DFT results

Compound, Symmetry, Method, Result
MnPbRbCl5, C2/c, r²SCAN+U+rVV10, electron occupation of the 4p subshell per rubidium atom 6.0; DOS-weighted average of E − E_VBM over occupied Rb 4p states -9.24 eV; electron occupation of the 6s subshell per lead atom 2.0; DOS-weighted average of E − E_VBM over occupied Pb 6s states -5.95 eV; electron occupation of the 6p subshell per lead atom 1.2; electron occupation of the 3d subshell per manganese atom 5.2
NiPb2Cl6, P2_1/c, r²SCAN+U+rVV10, electron occupation of the 6s subshell per lead atom 2.0; DOS-weighted average of E − E_VBM over occupied Pb 6s states -5.80 eV; electron occupation of the 6p subshell per lead atom 1.2; electron occupation of the 3d subshell per nickel atom 8.3; DOS-weighted average of E − E_VBM over occupied Ni 3d states -2.97 eV; electron occupation of the 3p subshell per chlorine atom 5.5
WBaO2F4, P2/c, r2SCAN, electron occupation of the 2p subshell per fluorine atom 5.6; DOS-weighted average of E − E_VBM over occupied F 2p states -2.98 eV
SrAl2Se4O12, P-1, r2SCAN, electron occupation of the 3p subshell per aluminum atom 0.8; DOS-weighted average of E − E_VBM over occupied Al 3p states -4.98 eV; electron occupation of the 4p subshell per selenium atom 2.1; DOS-weighted average of E − E_VBM over occupied Se 4p states -4.94 eV; electron occupation of the 2p subshell per oxygen atom 5.0; DOS-weighted average of E − E_VBM over occupied O 2p states -2.80 eV
CaYGaGe, Amm2, r2SCAN, electron occupation of the 4s subshell per germanium atom 1.4; occupied Ge 4s band centre relative to E_F -8.62 eV; electron occupation of the 4p subshell per germanium atom 3.3; occupied Ge 4p band centre relative to E_F -2.48 eV
CuYbSi, P6_3/mmc, r2SCAN, electron occupation of the 5d subshell per ytterbium atom 2.0; occupied Yb 5d band centre relative to E_F -3.29 eV; electron occupation of the 4f subshell per ytterbium atom 13.5; occupied Yb 4f band centre relative to E_F -0.80 eV; electron occupation of the 3d subshell per copper atom 9.7; occupied Cu 3d band centre relative to E_F -3.34 eV
ScZr2Pt9, P4/mmm, r2SCAN, electron occupation of the 3d subshell per scandium atom 1.8; occupied Sc 3d band centre relative to E_F -3.25 eV; electron occupation of the 4d subshell per zirconium atom 2.9; occupied Zr 4d band centre relative to E_F -3.83 eV; electron occupation of the 5d subshell per platinum atom 9.0; occupied Pt 5d band centre relative to E_F -3.58 eV
BiGaAu5, P4/mmm, r2SCAN, electron occupation of the 5d subshell per gold atom 9.7; occupied Au 5d band centre relative to E_F -4.64 eV; electron occupation of the 4s subshell per gallium atom 1.5; occupied Ga 4s band centre relative to E_F -6.33 eV; electron occupation of the 4p subshell per gallium atom 2.3; occupied Ga 4p band centre relative to E_F -4.51 eV
HfGa2PbCl8, P2/m, r²SCAN+rVV10, electron occupation of the 6s subshell per lead atom 2.0; DOS-weighted average of E − E_VBM over occupied Pb 6s states -6.93 eV; electron occupation of the 6p subshell per lead atom 1.2; electron occupation of the 4s subshell per gallium atom 1.9; DOS-weighted average of E − E_VBM over occupied Ga 4s states -2.55 eV; electron occupation of the 4p subshell per gallium atom 0.8
Bi2AmO4I, P4/mmm, r2SCAN, electron occupation of the 6s subshell per bismuth atom 1.7; DOS-weighted average of E − E_VBM over occupied Bi 6s states -10.08 eV; electron occupation of the 6p subshell per bismuth atom 1.5; DOS-weighted average of E − E_VBM over occupied Bi 6p states -5.11 eV; electron occupation of the 6d subshell per americium atom 1.1; DOS-weighted average of E − E_VBM over occupied Am 6d states -4.73 eV
Ca3Co3As4O16, P2_1/c, r²SCAN+U, electron occupation of the 2p subshell per oxygen atom 5.1; DOS-weighted average of E − E_VBM over occupied O 2p states -2.95 eV
C20H20AgF6N4P, I-4, r²SCAN+rVV10, electron occupation of the 2p subshell per nitrogen atom 3.6; DOS-weighted average of E − E_VBM over occupied N 2p states -4.91 eV; electron occupation of the 1s subshell per hydrogen atom 0.7; DOS-weighted average of E − E_VBM over occupied H 1s states -6.61 eV; electron occupation of the 2p subshell per fluorine atom 5.6; DOS-weighted average of E − E_VBM over occupied F 2p states -5.37 eV
Ga2AuBa6N, P2_1/c, r2SCAN, electron occupation of the 4p subshell per gallium atom 3.0; occupied Ga 4p band centre relative to E_F -0.67 eV; electron occupation of the 2p subshell per nitrogen atom 4.8; occupied N 2p band centre relative to E_F -1.86 eV
Cu2CaO4, Pmna, r2SCAN, electron occupation of the 3d subshell per copper atom 9.0; DOS-weighted average of E − E_VBM over occupied Cu 3d states -2.90 eV; electron occupation of the 2p subshell per oxygen atom 5.0; DOS-weighted average of E − E_VBM over occupied O 2p states -2.50 eV
Mg4PdGa2, Cmmm, r2SCAN, electron occupation of the 4d subshell per palladium atom 9.5; occupied Pd 4d band centre relative to E_F -3.65 eV; electron occupation of the 4s subshell per gallium atom 1.6; occupied Ga 4s band centre relative to E_F -6.56 eV; electron occupation of the 4p subshell per gallium atom 3.3; occupied Ga 4p band centre relative to E_F -2.80 eV
AgTl3Rb4Br8, R-3m, r²SCAN+rVV10, electron occupation of the 4p subshell per rubidium atom 6.0; DOS-weighted average of E − E_VBM over occupied Rb 4p states -9.61 eV; electron occupation of the 6s subshell per thallium atom 2.0; DOS-weighted average of E − E_VBM over occupied Tl 6s states -3.24 eV; electron occupation of the 6p subshell per thallium atom 0.8; electron occupation of the 4d subshell per silver atom 10
C12H8N2O9P2VZn2, P-1, r²SCAN+rVV10, electron occupation of the 2p subshell per oxygen atom 5.0; DOS-weighted average of E − E_VBM over occupied O 2p states -4.84 eV
ZnAu2La, Cmcm, r2SCAN, electron occupation of the 3d subshell per zinc atom 10; occupied Zn 3d band centre relative to E_F -7.56 eV
BaSrC2O6, C2/c, r2SCAN, electron occupation of the 5p subshell per barium atom 6.0; DOS-weighted average of E − E_VBM over occupied Ba 5p states -10.72 eV; electron occupation of the 2p subshell per carbon atom 1.4; DOS-weighted average of E − E_VBM over occupied C 2p states -5.83 eV; electron occupation of the 2p subshell per oxygen atom 4.9; DOS-weighted average of E − E_VBM over occupied O 2p states -3.01 eV
Al2ZnLa8, Immm, r2SCAN, electron occupation of the 3p subshell per aluminum atom 2.0; occupied Al 3p band centre relative to E_F -1.45 eV
CuNi3Co2, P4/mmm, r2SCAN, electron occupation of the 3d subshell per cobalt atom 7.7; occupied Co 3d band centre relative to E_F -3.00 eV; electron occupation of the 3d subshell per nickel atom 8.8; occupied Ni 3d band centre relative to E_F -2.22 eV; electron occupation of the 3d subshell per copper atom 9.8; occupied Cu 3d band centre relative to E_F -3.02 eV
Na7O2At3, I4/mmm, r2SCAN, electron occupation of the 2p subshell per oxygen atom 5.4; DOS-weighted average of E − E_VBM over occupied O 2p states -0.25 eV; electron occupation of the 6p subshell per astatine atom 5.6; DOS-weighted average of E − E_VBM over occupied At 6p states -2.40 eV
C4H10Hg2O6P2, P2_1/c, r²SCAN+rVV10, electron occupation of the 3p subshell per phosphorus atom 1.3; DOS-weighted average of E − E_VBM over occupied P 3p states -5.53 eV; electron occupation of the 2p subshell per oxygen atom 5.1; DOS-weighted average of E − E_VBM over occupied O 2p states -3.23 eV
LiScPtAl, F-43m, r2SCAN, electron occupation of the 3d subshell per scandium atom 1.9; occupied Sc 3d band centre relative to E_F -2.09 eV; electron occupation of the 5d subshell per platinum atom 9.0; occupied Pt 5d band centre relative to E_F -3.71 eV; electron occupation of the 3p subshell per aluminum atom 2.7; occupied Al 3p band centre relative to E_F -2.37 eV